Computed values

InP (110) surface, bare before adsorption, with 16.3 × 10¹⁴ O atoms/cm² adsorbed, 1.47 nm² surface cell by r2SCAN+rVV10 (remark: a rebuilt layer, which a real surface needn't reach) → Bader charge before modification (mean), lifted surface In bonded to 4 added O 0.87 e, mean Bader charge of lifted surface In bonded to 4 O from the added atoms, after modification 2.04 e